Computed values

crystal; case; theory; remark; C_Q (e²qQ/h) of ¹⁷O [MHz]
low-density a-InGaZnO4 (ρ = 4.75 g/cm³); "O atom (bonded to 2 In and 1 Ga; to 1 In, 1 Ga and 1 Zn without the defect; 3.41 Å from the defect) at an O vacancy holding one H (charge -1; as H on metal; the missing O was bonded to 1 In, 1 Ga and 1 Zn; nearest metals Zn at 1.6 Å, Ga at 2.0 Å, In at 2.5 Å, Ga at 3.2 Å and Zn at 3.7 Å)"; LAK on r2SCAN geometries; "such values missed their lab check; a learned potential made the glass; metals trap two of the electrons, and in HSE06 such forms are almost never as stable as charge +1"; 4.64